According to PBE, ZrHf₂Nb₂N₅ (R3m, No. 160) (in the unit cell of ZrTi₂Nb₂N₅) (remark: doubtful) has an average DOS within approximately ±0.2 eV of the Fermi level of 0.329 states/eV per atom.
At the WC level, ZrV₂N₃ (P3̄m1, No. 164) shows an average DOS within approximately ±0.2 eV of the Fermi level of 0.683 states/eV per atom.